{"formula": "YbMnSi2O7", "sg": "C2", "xc": "r2SCAN+U", "DOS(E_F) [per eV per atom]": 0.13}
{"formula": "MgAg14Sb", "sg": "Amm2", "xc": "DFT-r2SCAN", "DOS(E_F) [per eV per atom]": 0.25}
{"formula": "LaRuGa3", "sg": "Pm-3m", "xc": "DFT-r2SCAN", "DOS(E_F) [per eV per atom]": 0.49}
{"formula": "CaV2Ir2", "sg": "I4/mmm", "xc": "DFT-r2SCAN", "DOS(E_F) [per eV per atom]": 0.57}
{"formula": "Pt4Cu7Au", "sg": "P-3m1", "xc": "DFT-r2SCAN", "DOS(E_F) [per eV per atom]": 0.35}
{"formula": "Ni7Pt4", "sg": "P-1", "xc": "DFT-r2SCAN", "DOS(E_F) [per eV per atom]": 0.93}
{"formula": "Hf3ZrNb8", "sg": "R3m", "xc": "DFT-r2SCAN", "DOS(E_F) [per eV per atom]": 1.89}
{"formula": "HfZrB3", "sg": "Cmcm", "xc": "DFT-r2SCAN", "DOS(E_F) [per eV per atom]": 0.23}
{"formula": "Ta2NbW5", "sg": "I4/mmm", "xc": "DFT-r2SCAN", "DOS(E_F) [per eV per atom]": 0.41}
{"formula": "MnPdCu4", "sg": "C2/m", "xc": "DFT-r2SCAN", "DOS(E_F) [per eV per atom]": 0.32}
{"formula": "Mg6RhBi2", "sg": "Immm", "xc": "r2SCAN+rVV10", "DOS(E_F) [per eV per atom]": 0.28}
{"formula": "CaUSbO2", "sg": "I4mm", "xc": "DFT-r2SCAN", "DOS(E_F) [per eV per atom]": 0.30}
{"formula": "La2Pt4AlSn3", "sg": "P-4m2", "xc": "DFT-r2SCAN", "DOS(E_F) [per eV per atom]": 0.52}
{"formula": "SrIn6Sn4", "sg": "P-6m2", "xc": "DFT-r2SCAN", "DOS(E_F) [per eV per atom]": 0.50}
{"formula": "Tb2Ir3Ge5", "sg": "Ibam", "xc": "DFT-r2SCAN", "DOS(E_F) [per eV per atom]": 0.34}
{"formula": "Pd2AsO4", "sg": "P-1", "xc": "DFT-r2SCAN", "DOS(E_F) [per eV per atom]": 0.28}
{"formula": "Hf4ZnC3", "sg": "P63/mmc", "xc": "DFT-r2SCAN", "DOS(E_F) [per eV per atom]": 0.20}
{"formula": "Zr5Si2Sb2", "sg": "Cmce", "xc": "DFT-r2SCAN", "DOS(E_F) [per eV per atom]": 0.48}
{"formula": "CaLaPt8B2", "sg": "P6/mmm", "xc": "DFT-r2SCAN", "DOS(E_F) [per eV per atom]": 0.30}
{"formula": "ScTi6Ge4", "sg": "R-3m", "xc": "DFT-r2SCAN", "DOS(E_F) [per eV per atom]": 0.72}
{"formula": "BaZn2", "sg": "C2/c", "xc": "DFT-r2SCAN", "DOS(E_F) [per eV per atom]": 0.54}
{"formula": "Rh7Sn3", "sg": "C2/m", "xc": "DFT-r2SCAN", "DOS(E_F) [per eV per atom]": 0.57}
{"formula": "Ti6Ni5Pd", "sg": "C2/m", "xc": "DFT-r2SCAN", "DOS(E_F) [per eV per atom]": 0.71}
{"formula": "Ca2CePaP4", "sg": "P2/m", "xc": "DFT-r2SCAN", "DOS(E_F) [per eV per atom]": 0.39}